First-principles data

| Crystal | Symmetry | Theory | Remark | Energy of mixing ΔE_mix (reference states: RbKSr2Bi2 and CsKSr2Bi2, both in space group P4mm) [meV atom⁻¹] |
|---|---|---|---|---|
| CsRbK2Sr4Bi4 | No. 107 | r2SCAN+rVV10 | doubtful: it includes the strain energy of another functional's geometry | 0.200 |